Computed values

ZrGaSe (space group P4/nmm) by HISS => density of states within about 0.2 eV of the Fermi level 0.329 states/eV per atom
tetragonal AlGeMn2 (space group I4mm, #107), +1% uniaxial deformation along [110] by r²SCAN (remark: without LO-TO splitting) => highest zone-center phonon frequency 437 cm-1
HfCu2Zn (space group P4/mmm) by r²SCAN => volume 15.0 Å³/atom
triclinic GaGeKS3Se (space group P1, #1) by PET-OMAD-S+D3(BJ) (machine-learned potential) => volume 24.6 Å³/atom
CdHgTe2 (space group P-4m2), at 8 GPa by PET-OMAD-S (machine-learned potential) => lowest optical phonon at the zone centre (negative if imaginary) -37.47 cm⁻¹
tetragonal As2Cd2CsK (space group P4mm, #99) by r²SCAN => density 4.961 g/cm³, mean distance to the nearest neighbour 3.046 Å, lattice constant a 4.619 Å, lattice constant c 8.577 Å, mean distance from the Cs site to its 9 nearest neighbours 3.754 Å
monoclinic I6LuSb (space group C2, #5), (001) biaxial strain, ε = +2% by r2SCAN+D3(BJ) => lowest optical phonon at the zone centre (negative if imaginary) 32.07 cm⁻¹
orthorhombic Ni3Rh2 (space group Immm, #71), (100) biaxial strain, ε = -1.5% by SevenNet-l3i5 (machine-learned potential) => lowest optical phonon at the zone centre (negative if imaginary) 93.52 cm⁻¹
tetragonal CdSe4SnZn (space group I-4, #82) by PBEsol+D3(BJ) => mean electron effective mass 0.10 m_e
tetragonal CrHf4W (space group P4/mmm, #123) by r²SCAN (remark: without LO-TO splitting) => highest zone-center phonon frequency 169 cm-1
rhombohedral BaO2V (space group R-3m, #166) by DFT-LDA (remark: not the ground state) => net magnetic moment 0.50 μB/atom
orthorhombic GaMg2Si (space group Amm2, #38) by r²SCAN => formation energy -0.12 eV/atom
AgGaTe2 (space group C2) by r²SCAN => lattice constant a 6.126 Å, lattice constant b 6.121 Å, lattice constant c 6.554 Å, density 5.849 g/cm³, mean distance to the nearest neighbour 2.690 Å, mean distance from Ga to its 4 nearest neighbours 2.665 Å; vs experimental value: AgGaTe2 (chalcopyrite, I-42d): density 6.05 g/cm³ (X-ray)
CdAlGeN3 (space group P21) by HSE => density 5.824 g/cm³, mean distance to the nearest neighbour 1.915 Å, lattice constant a 5.667 Å, lattice constant b 5.193 Å, lattice constant c 5.677 Å, β of the conventional cell 119.9 °
tetragonal Al3Co2Nb (space group P4/mmm, #123) by r²SCAN => volume 13.0 Å³/atom
tetragonal NiPd2Ta (space group P4/mmm, #123) by r²SCAN => lowest optical phonon at the zone centre (negative if imaginary) 108.7 cm⁻¹
tetragonal In2Pd (space group I4/mcm, #140) by GGA-PBEsol => density 9.293 g/cm³, mean distance to the nearest neighbour 2.814 Å, lattice constant a 6.538 Å, lattice constant c 5.619 Å, mean distance from the Pd site to its 10 nearest neighbours 2.815 Å
NaCaLaBr6 (space group P3) by HISS (remark: doubtful) => hole mass (harmonic mean over directions) 2.273 m_e
tetragonal InPdSb (space group P4/nmm, #129) by GGA-PBEsol (remark: without LO-TO splitting) => highest zone-center phonon frequency 157 cm-1
cubic AuHfIn (space group F-43m, #216) by GW (G0W0@HSE06) => computed band gap 0.64 eV
orthorhombic Ti3W5 (space group Pmm2, #25) by r²SCAN => formation energy 0.07 eV/atom
tetragonal CdF2I2Rb2 (space group I4/mmm, #139) by GGA-PBEsol (remark: doubtful) => hole mass (harmonic mean over directions) 1.548 m_e
hexagonal BGaMo2 (space group P63/mmc, #194) by SG4 => volume 13.3 Å³/atom
anhydrous copper nitroprusside (C5CuFeN6O), (001) biaxial strain, ε = -2.4% by WC => net magnetic moment 0.07 μB/atom